- BaSr11Al4O16F4 (space group P422): DFT-r2SCAN mean electron effective mass 0.43 electron masses
- C12H24MnN10O8 (space group P-1): r2SCAN+rVV10 mean electron effective mass 6.90 electron masses
- YCu5S4 (space group Immm): DFT-r2SCAN mean electron effective mass 0.14 electron masses
- chromium pentafluoride (CrF5) (space group Pnma): r2SCAN+U+rVV10 mean electron effective mass 49.00 electron masses
- KTlAgBr6 (space group C2): r2SCAN+rVV10 mean electron effective mass 5.10 electron masses
- BiFeCr2O8 (space group C2/m): r2SCAN+U mean electron effective mass 1.80 electron masses
- Rb3KAs2O5 (space group Cm): DFT-r2SCAN mean electron effective mass 1.80 electron masses
- Li7PaO6 (space group P1): DFT-r2SCAN mean electron effective mass 46.00 electron masses
- HgCdAt4 (space group P-4m2): r2SCAN+rVV10 mean electron effective mass 0.15 electron masses
- orpiment (arsenic trisulfide) (space group P21/c): r2SCAN+rVV10 mean electron effective mass 1.50 electron masses
- SrFe4O8 (space group P-1): r2SCAN+U mean electron effective mass 3.30 electron masses
- Li2Ca2Si2O7 (space group P6122): DFT-r2SCAN mean electron effective mass 0.54 electron masses
- Rb2KCrF6 (space group I4/m): r2SCAN+U mean electron effective mass 8.40 electron masses
- GdAg2CrO4 (space group P-3m1): r2SCAN+U mean electron effective mass 1.00 electron masses
- Y3CuSiSe7 (space group P63): DFT-r2SCAN mean electron effective mass 0.79 electron masses
- AgTiF6 (space group P-1): DFT-r2SCAN mean electron effective mass 18.00 electron masses
- Ba4OF6 (space group P63mc): DFT-r2SCAN mean electron effective mass 0.79 electron masses
- RbPd2O3 (space group R-3m): DFT-r2SCAN mean electron effective mass 4.90 electron masses
- strontium hafnate (SrHfO3) (space group Cmcm): DFT-r2SCAN mean electron effective mass 0.60 electron masses
- Na2Hf(BO3)2 (space group R-3): DFT-r2SCAN mean electron effective mass 0.72 electron masses
- NaGd(SeO4)2 (space group P-1): DFT-r2SCAN mean electron effective mass 5.20 electron masses
- CaSn2S5 (space group P-1): r2SCAN+rVV10 mean electron effective mass 0.35 electron masses
- Li3RhO3 (space group R-3): DFT-r2SCAN mean electron effective mass 4.20 electron masses
- CsInTe2 (space group C2/c): r2SCAN+rVV10 mean electron effective mass 0.26 electron masses
- C25H28N2O12S2 (space group P1): r2SCAN+rVV10 mean electron effective mass 17.00 electron masses
- Na2Cu(AsO4)(CO3) (space group P21/m): DFT-r2SCAN mean electron effective mass 17.00 electron masses
- C11H15N3O3S (space group P-1): r2SCAN+rVV10 mean electron effective mass 3.90 electron masses
- K3(B12H12)Cl (space group R-3m): DFT-r2SCAN mean electron effective mass 0.47 electron masses
- Na2SrPbBr6 (space group R3): r2SCAN+rVV10 mean electron effective mass 1.30 electron masses
- cobalt pyroarsenate (Co2As2O7) (space group Cm): r2SCAN+U mean electron effective mass 0.40 electron masses
- Ag3RhF6 (space group P21/c): DFT-r2SCAN mean electron effective mass 0.53 electron masses
- Ga2(SO4)(TeO3)(OH)2 (space group P21/m): r2SCAN+rVV10 mean electron effective mass 3.30 electron masses